DFT results

With MACE-MPA-0 (machine-learned potential), we obtain for a (001) slab of ordered FeGe₀.₅Si₀.₅ [P2₁, #4] (4.5 Å film) a surface energy of 1.77 J/m².

With rev-vdW-DF2, we obtain for a neutral Au-on-Sb antisite in Y3Au3Sb4 [I-43d] (40-atom cell, from the pure elements) (remark: doubtful: it includes the strain energy of another functional's geometry) a formation energy of 1.09 eV.

With GGA-PBEsol, we obtain for a neutral Si vacancy (V_Si) (site 3 of 5) in SnSi₅ [P2₁/m, #11] (24-atom cell, Sn-rich) a formation energy of 2.14 eV.

With revPBE+D3(BJ), we obtain for a (010) slab of Si₂GeN₄ [P2₁/m, #11] (7.4 Å film) an electron affinity of 4.48 eV.

Calculations on Zr₈C₃N₅ [Cm, #8] with PET-OMat-S (machine-learned potential) yield a shear modulus (Hill average) of 147.2 GPa and a Young's modulus (Hill average) of 363.9 GPa.

Calculations on a (110) surface slab of CuCl (about 9 Å thick) with WC yield an ionization energy of 5.21 eV.

With r2SCAN+rVV10, we obtain for Mn₂P₂As₃BrCl₂ [Cm, #8] (remark: doubtful: it includes the strain energy of another functional's geometry) a formation energy of -0.51 eV per atom.

Calculations on a sheet of InBr3 [C2/m] (1 layer) with PBE+D3(BJ) yield a cleavage energy of 0.18 J/m².

Calculations on a neutral lattice vacancy (V_Ti) in hexagonal close-packed Ti (36-atom cell) with GGA-PBEsol yield a density of states within about 0.4 eV of the Fermi level of 1.279 states/eV per atom.

Calculations on CuY [Pm3̄m, #221] with PET-MAD-S 1.6 (machine-learned potential) yield a volume of 20.8 Å³ per atom.

With DFT-LDA, we obtain for a 2D sheet of PbSb₂Te₄ [R3̄m, #166] (1 layer) an electron affinity of 4.61 eV.

Calculations on Sn₂W [P6₂22, #180] with PET-OMAD-S (machine-learned potential) yield a volume of 19.1 Å³ per atom.